DFT results

1. hydroxyl-covered wurtzite-type ZnO(0001) bearing 5.6 bridge-bonded OH groups per square nanometer, surface Zn atom (bonded to 3 O, and to O of the adsorbate; 1.4 Å below the adsorbate-free surface's top heavy atom) beside the adsorbed product of the step OH* + EtOH → OEt* + H2O, adsorbed at a surface density of 0.92 × 10¹⁴ per cm²: r2SCAN ΔSCF on r2SCAN+rVV10 geometries (remark: the slab has an unscreened polarization field; the slab's own field lowers the top's lines by roughly 0.2 eV against the substrate's; the product may have lower forms) ΔE_B(Zn 2p3/2) relative to the substrate line 0.27 eV, initial-state Zn 2p3/2 chemical shift referenced to the substrate signal 0.18 eV